m-hafnia, Mg incorporated on the Hf sublattice next to S incorporated on the O sublattice / HSE (remark: Mg_Hf–S_O(+6) may not be converged) / total magnetisation (charge state +6) 0 μ_B